Simulation summary

Compound & Symmetry & Functional & Result \\
\hline
SnTiZr$_2$S$_6$Se$_2$ & Cm & rVV10 & volume per atom 23.5 Å3/atom \\
Cu$_4$Ni & I4/m & HSE06 & E$_{form}$ 0.05 eV per atom \\